DFT results

initially bare ZrN(100), after replacing 1.2 N per nm² by 2 O each, 0.84 nm² cell; r²SCAN+rVV10 (remark: from a provisional projection); mean O-Zr ICOHP for added O bonded to 5 Zr: -2.72 eV; mean BO(O–Zr) by ICOBI, added O bonded to 5 Zr: 0.34